With r2SCAN molecular dynamics, we obtain for one impact of a neutral 25 eV He atom on initially bare Si(100), with buckled dimers (p(2×2)), after adding 13.5 F per nm² (incident along the normal, on a line that passes 0.72 Å from F 1.0 Å above the top and 1.81 Å from Si 0.2 Å below the top, slab at 0 K, depths below the host's highest atom, negative above it) (remark: one trajectory, not a mean) a projectile KE after 12.9 fs of 17.92 eV, a projectile KE after 15.1 fs of 16.06 eV, a projectile KE after 24 fs of 4.82 eV, a projectile KE after 25.1 fs of 4.13 eV, a projectile KE after 43.9 fs of 5.92 eV and a projectile KE after 58.9 fs of 5.83 eV.